{"formula": "Si", "case": "substitutional Au atom complexed with a substitutional Al atom, spin state with total moment 1 μB for defect charge -1 and 0 μB for defect charge -2", "xc": "HISS", "remark": "from an extrapolated curve; such barriers missed their lab check, and real ones can be far lower", "classical hole trapping barrier from configuration-coordinate potential energy curves, defect charge -2 before capture [eV]": 1.90}
{"formula": "4H-SiC", "case": "Si antisite on the C site, C(k) site, total magnetization 1 μ_B (q = +1) and 0 μ_B (q = 0)", "xc": "DFT-HSE06", "remark": "such barriers missed their lab check, and real ones can be far lower", "classical hole trapping barrier from configuration-coordinate potential energy curves, defect charge 0 before capture [eV]": 0.00, "Marcus activation energy for hole capture by the defect in charge state 0 [eV]": 0.00}
{"formula": "β-Si₃N₄", "case": "substitutional Cr on the Si site, spin state with total moment 2 μB for defect charge 0 and 3 μB for defect charge -1", "xc": "HISS", "remark": "from an extrapolated curve; such barriers missed their lab check, and real ones can be far lower", "electron capture barrier Eb (classical, CCD, initial charge state q = 0) [eV]": 2.45}
{"formula": "monoclinic HfO2", "sg": "P21/c", "case": "interstitial F, net spin 2 μB at charge +1 and 1 μB at charge 0, in a metastable form at charge 0", "xc": "DFT-r2SCAN", "remark": "the same atoms are lower as another defect; one charge would lose its carrier to a band; the host also self-traps holes; from an extrapolated curve; such barriers missed their lab check, and real ones can be far lower", "classical hole trapping barrier from configuration-coordinate potential energy curves, defect charge 0 before capture [eV]": 0.26, "Marcus activation energy for hole capture by the defect in charge state 0 [eV]": 0.27}
{"formula": "ZnGaInO₄", "sg": "P2/m", "case": "H interstitial complexed with a Zn vacancy defect, cation-ordered structure, total magnetic moment 1 μB for q = +2 and 0 μB for q = +1", "xc": "HISS", "remark": "the carrier changes its orbital on the way; from an extrapolated curve; such barriers missed their lab check, and real ones can be far lower", "classical hole trapping barrier from configuration-coordinate potential energy curves, defect charge +1 before capture [eV]": 0.04}
{"formula": "quartz (SiO₂)", "sg": "P3₂21", "case": "Si vacancy defect, total magnetization (μB): 0 for q = 0, 1 for q = -1, metastable minimum for q = -1", "xc": "DFT-HSE06", "remark": "a lower electronic state was found; one charge is never the lowest (negative U); one vibration describes it poorly; from an extrapolated curve; such barriers missed their lab check, and real ones can be far lower", "electron capture barrier Eb (classical, CCD, initial charge state q = 0) [eV]": 0.08, "Marcus activation energy for electron capture by the defect in charge state 0 [eV]": 0.02, "Marcus activation energy for hole capture by the defect in charge state -1 [eV]": 0.01}
{"formula": "GaN", "case": "substitutional Zn on the Ga site, spin state with total moment 1 μB for defect charge 0 and 0 μB for defect charge -1", "xc": "HISS", "remark": "such barriers missed their lab check, and real ones can be far lower", "electron capture barrier Eb (classical, CCD, initial charge state q = 0) [eV]": 1.52}
{"formula": "β-Ga₂O₃", "case": "substitutional Ni on the Ga site, Ga site surrounded by 6 O atoms averaging 2.00 Å away, m_tot(q = 0) = 1 μB, m_tot(q = -1) = 2 μB", "xc": "HISS", "remark": "a lower electronic state was found; such barriers missed their lab check, and real ones can be far lower", "electron capture barrier Eb (classical, CCD, initial charge state q = 0) [eV]": 0.72, "Marcus activation energy for electron capture by the defect in charge state 0 [eV]": 0.81}